Task: estimate the r2SCAN+D3(BJ) result for C20H12N4NiS8 (P-1, No. 2) (under an applied pressure of 4 GPa).
Answer: calculated VBM–CBM gap 0.00 eV

Q: What does r2SCAN+D3(BJ) give for Sb6SeS5 (P1, No. 1)?
A: The a-axis lattice constant is 5.590 Å, the lattice constant b is 7.522 Å, the cell parameter along the c axis is 8.618 Å, the theoretical density is 4.933 g/cm³, the mean nearest-neighbour distance is 2.529 Å and the minimum distance from Se to its nearest neighbors is 2.646 Å.

Task: estimate the LDA result for LiMnBiO (Pmma, No. 51).
Answer: largest atomic spin magnetic moment 3.166 Bohr magnetons

Task: estimate the PBEsol result for Li2C2N2SeS (Pm, No. 6).
Answer: mean radius of the first coordination shell around the lithium site 1.919 Å

Q: What does GW (G0W0@r2SCAN) give for Bi4SSeTe4 (Cm, No. 8)?
A: The calculated minimum vertical band gap is 1.066 eV.

Task: estimate the PBEsol result for SrGeF (R-3m, No. 166).
Answer: calculated VBM–CBM gap 0.55 eV

Task: estimate the PET-MAD-S 1.6 (machine-learned potential) result for Ag2CuAsTe4 (I-4, No. 82).
Answer: E_form -0.04 eV atom⁻¹

Q: What does PBEsol give for SrBiSbB2O7 (R3, No. 146)?
A: The average volume per atom is 13.2 A^3/atom.

Q: What does r2SCAN give for Cs2Ag2HfSe4 (C222, No. 21)?
A: The calculated VBM–CBM gap is 2.26 eV.

Q: What does r2SCAN give for Sc2PtGa (P4/mmm)?
A: The theoretical density is 8.070 g/cm³, the mean nearest-neighbour distance is 2.860 Å, the a-axis lattice constant is 3.358 Å, the cell parameter along the c axis is 6.472 Å and the mean Pt-site bond distance (CN = 8) is 2.846 Å.

Q: What does r2SCAN+rVV10 give for InGaS3 (Cmc2_1, No. 36) (ε_biax = -2.4% in the (010) plane)?
A: The hole effective mass (harmonic mean over directions) is 0.843 m_0.

Q: What does LDA give for C6H22Br4N2Sn (P-1)?
A: The me* is 0.97 m_0.

Task: estimate the r2SCAN result for scheelite-type LuVO4 (I4_1/a, No. 88) (ε_biax = +1.6% in the (001) plane).
Answer: me* 2.29 m_0

Task: estimate the PBEsol result for Ba2PtPdPb4 (Amm2, No. 38).
Answer: average volume per atom 27.8 A^3/atom

Task: estimate the SOGGA11 result for Cu4AgAl5 (P4/mmm).
Answer: density of states within about 0.2 eV of the Fermi energy 0.341 states/eV per atom

Q: What does PBEsol+D3 give for C4H4Cl2 (P-1, No. 2) (under an applied pressure of 6 GPa) (remark: doubtful)?
A: The hole effective mass (harmonic mean over directions) is 1.796 m_0.

Task: estimate the PBEsol result for Ru2As2TeSe (P-1, No. 2) (under an applied pressure of 4 GPa).
Answer: calculated VBM–CBM gap 0.71 eV

Q: What does MACE-MPA-0 (machine-learned potential) give for Co6PtNi5 (Immm, No. 71)?
A: The polycrystalline shear modulus in the Voigt-Reuss-Hill approximation is 113.5 GPa, the Hill Young's modulus EH is 291.4 GPa, the Poisson's ratio (Voigt–Reuss–Hill average) is 0.283, the vL (polycrystal) is 6.070 km s⁻¹, the transverse wave speed cT in a polycrystalline solid is 3.338 km s⁻¹ and the Debye temperature ΘD from the average sound velocity is 491.7 K.

Task: estimate the EAM (force field) result for AgCu (P4/mmm, No. 123) (+1% axial strain in the [100] direction).
Answer: average volume per atom 14.7 A^3/atom

Task: estimate the HSE06 result for NiAg3O6 (Cmmm, No. 65).
Answer: density of states within about 0.2 eV of the Fermi energy 0.312 states/eV per atom

Q: What does HSE06 give for WIr8 (I4/mmm, No. 139)?
A: The E_form is -0.20 eV atom⁻¹.

Q: What does r2SCAN+SOC give for Y5Ti3N8 (R-3m, No. 166)?
A: The density of states within about 0.4 eV of the Fermi energy is 0.278 states/eV per atom.

Task: estimate the MACE-MPA-0+D3(BJ) (machine-learned potential) result for 4H-SnS2 (P63mc) (at 6 GPa).
Answer: average volume per atom 20.0 A^3/atom

Q: What does PBEsol give for Ga5AlN3As3 (P3m1, No. 156) (using the In5AlN3As3 cell parameters)?
A: The calculated VBM–CBM gap is 0.00 eV.